First-principles data

BiZn$_{3}$Ca$_{3}$P$_{2}$H$_{3}$ in R3, rhombohedral | GGA-PBEsol (remark: without LO-TO splitting) | highest-frequency Γ mode without LO–TO splitting 1298 cm⁻¹
Ge$_{2}$S$_{3}$Te in P3m1, trigonal | r2SCAN+rVV10 (remark: without LO-TO splitting) | highest-frequency Γ mode without LO–TO splitting 395 cm⁻¹
Li4HgN2 in R-3m | SevenNet-0 (machine-learned potential) (remark: without LO-TO splitting) | highest-frequency Γ mode without LO–TO splitting 636 cm⁻¹
sodium calcium cesium chloride NaCa$_{2}$CsCl$_{6}$ in R3, rhombohedral | PET-MAD-S 1.6+D3(BJ) (machine-learned potential) (remark: without LO-TO splitting) | highest-frequency Γ mode without LO–TO splitting 278 cm⁻¹